Computed values

## the gas-phase dissociative electron attachment e⁻ + Nb(NMe2)3 → Nb(NMe2)2⁻ + NMe2
ωB97M-V//ωB97X-D3(BJ) results
remark: not checked against measurements
thermodynamic energy threshold E_thr at 0 K: 3.02 eV

## the gas-phase dissociative electron attachment e⁻ + SiH3Me → SiH2Me + H⁻
r2SCAN-D4//ωB97X-D3(BJ) results
remark: not checked against measurements
thermodynamic energy threshold E_thr at 0 K: 3.06 eV

## gas-phase ion-pair formation e⁻ + CoCp(CO)(NH3) → CoCp(NH3)⁻ (as loosely held pieces) + CO⁺ + e⁻
B2GP-PLYP-D3(BJ)//ωB97X-D3(BJ) results
remark: not checked against measurements; the double hybrid and the other functionals disagree; a ground state's spin is unsure; spin-contaminated; a structure keeps a stray imaginary mode
thermodynamic energy threshold E_thr at 0 K: 15.08 eV

## gas-phase dissociative ionization e⁻ + AlH3(NCMe) → AlH3⁺ + MeCN + 2 e⁻, NCMe: acetonitrile
B2GP-PLYP-D3(BJ)//ωB97X-D3(BJ) results
remark: not checked against measurements
thermodynamic energy threshold E_thr at 0 K: 11.20 eV